First-principles data

Compound & Space group & System & Method & Remark & Formation energy E$_f$ [eV] \\
\hline
Ba4BiP & P4/mmm & neutral Ba vacancy, 24-atom cell, from the pure elements & PBEsol & - & 0.81 \\
AgO$_8$W$_2$Y & No. 12 & neutral O vacancy defect (site 4 of 5), 24-atom cell, from the pure elements & WC & doubtful: it includes the strain energy of another functional's geometry & 5.65 \\
ordered CdS$_{0.5}$Se$_{0.5}$ & No. 160 & neutral Se vacancy defect (site 1 of 4), 48-atom cell, from the pure elements & r2SCAN & - & 2.92 \\
Ga$_5$O$_8$Zn & No. 119 & neutral O vacancy defect (next to 4 Ga), 28-atom cell, from the pure elements & HSE06 & doubtful: it includes the strain energy of another functional's geometry & 3.63 \\
As$_2$AuCuK$_4$ & No. 12 & neutral Cu vacancy defect, 32-atom cell, from the pure elements & PET-OMAD-S (machine-learned potential) & - & 0.71 \\
Mg$_4$SbSn & No. 123 & neutral Sb vacancy defect, 48-atom cell, from the pure elements & PBEsol & - & 1.32 \\
As$_4$BrKO$_6$ & No. 191 & neutral O vacancy defect, 36-atom cell, from the pure elements & r2SCAN & - & 3.64 \\
Al$_4$Ta$_2$Zr & No. 139 & neutral Ta vacancy defect, 28-atom cell, from the pure elements & r2SCAN+SOC & - & 2.77 \\
Ca$_2$Ge$_4$NiPt$_3$ & No. 115 & neutral Pt vacancy defect (4-fold site), 30-atom cell, from the pure elements & SevenNet-0 (machine-learned potential) & - & 1.25 \\
ordered Hg$_{0.6}$Zn$_{0.4}$Se$_{0.4}$Te$_{0.6}$ & No. 8 & neutral Zn vacancy defect (next to 2 Se and 2 Te), 30-atom cell, from the pure elements & MACE-MPA-0 (machine-learned potential) & - & 1.19 \\
ordered Si$_{0.5}$Ge$_{0.5}$ & No. 1 & neutral antisite Si on the Ge sublattice (site 4 of 7), 28-atom cell, Si-rich & PBEsol & - & 0.04 \\
Al$_3$GaLa & No. 107 & neutral Al vacancy defect (5-fold site), 45-atom cell, from the pure elements & OFR2 & doubtful: it includes the strain energy of another functional's geometry & 0.55 \\
Ba$_2$O$_6$PbSc & No. 225 & neutral antisite Sc on the Ba sublattice, 30-atom cell, from the pure elements & PET-MAD-S 1.6 (machine-learned potential) & - & -2.24 \\
Y3Zn & P4/mmm & neutral Zn interstitial, 32-atom cell, Y-rich & MACE-MPA-0 (machine-learned potential) & - & 1.04 \\
ordered WS$_{0.5}$Se$_{0.5}$Te & No. 156 & neutral W vacancy defect (next to 3 S and 3 Te), 24-atom cell, from the pure elements & rev-vdW-DF2 & - & 3.04 \\
ordered ScTe$_{0.5}$S$_{0.5}$ & No. 194 & neutral S vacancy defect, 32-atom cell, from the pure elements & PBEsol & - & 4.99 \\
GeNiTa & No. 189 & neutral antisite Ni on the Ta sublattice, 27-atom cell, from the pure elements & HSE06 & doubtful: it includes the strain energy of another functional's geometry & 0.52 \\
Pd$_4$Sb$_4$Sr$_3$ & No. 47 & neutral antisite Sr on the Sb sublattice (3-fold site), 33-atom cell, from the pure elements & PET-OMat-S (machine-learned potential) & - & 1.45 \\
Ga7As5Sb2 & P1 & neutral Sb vacancy (site 2 of 2), 28-atom cell, from the pure elements & r2SCAN+SOC & doubtful: it includes the strain energy of another functional's geometry & 3.01 \\
AlC$_2$Ta$_2$Zr$_3$ & No. 156 & neutral Ta vacancy defect (site 1 of 2), 32-atom cell, from the pure elements & TM & doubtful: it includes the strain energy of another functional's geometry & 3.89 \\
PtSe$_6$Ta$_2$ & - & neutral Se vacancy defect (site 1 of 3) in a sheet, 27-atom cell, from the pure elements & r2SCAN+D3(BJ)-ATM & doubtful: it includes the strain energy of another functional's geometry & 2.85 \\
AsPdRu & No. 216 & neutral Pd vacancy defect, 48-atom cell, from the pure elements & MS0 & doubtful: it includes the strain energy of another functional's geometry & 1.76 \\
BiF$_2$O$_2$Y & No. 115 & neutral F vacancy defect, 24-atom cell, from the pure elements & SevenNet-0 (machine-learned potential) & - & 4.62 \\
ordered Sn$_{0.5}$Ge$_{0.25}$Si$_{0.25}$ & No. 8 & neutral Ge vacancy defect (next to 4 Sn), 24-atom cell, from the pure elements & r2SCAN & - & 1.84 \\